First-principles data

Crystal	Space group	System	Functional	Remark	Result
α-Al₂O₃	-	vacancy–C complex (v_Al–C_Al), charge +1, spin 3/2, about C1 symmetry, nucleus: O with 4 Al at 1.85 to 2.07 Å, 2.44 Å from the atom with the most spin	PBEsol on HSE06 geometries	a state with opposed spins is lower; the ground state is unsure; the sign means little, as η is near 1	nuclear quadrupole coupling constant of ¹⁷O 0.89 MHz
InGaZnO₄	P2/m	Mn atom occupying a Ga lattice site (Mn_Ga), Ga and Zn ordered in rows, charge 0, spin 2, about Cs symmetry, nucleus: O with 2 Zn at 1.96 Å, 1 Mn at 1.97 Å and 1 Ga at 2.08 Å, 1.97 Å from the atom with the most spin	r2SCAN on HSE06 geometries	-	nuclear quadrupole coupling constant of ¹⁷O 1.27 MHz; spin-up minus spin-down electron count in the atom's Voronoi cell 0.079 electrons